When UAuSb2 (#129) (under biaxial strain of +1% in the (001) plane) is calculated with DFT-HSE06 (remark: doubtful: the result may have an error that comes from the set-up or the analysis), the largest atomic spin magnetic moment is 2.265 μB.

When ScBi3Ru2O9 (C2/m) is calculated with r2SCAN+rVV10, the N(E) within ~0.4 eV of EF is 0.272 states/eV per atom, the electron spin polarization in an energy window around EF is -71.49 % and the largest atomic spin magnetic moment is 0.761 μB.

We ran DFT (LDA) on Li2MgCl2Br2 (#65) (remark: doubtful) and found that its hole effective mass (harmonic mean over directions) is 0.757 m₀.

We ran PBEsol+DMFT on LuCoC2 (#129) and found that its largest persistent d-electron local moment in the paramagnet is 0.073 μB, its max. d-shell μ_inst is 1.425 μB and its quasiparticle mass renormalization is 1.179.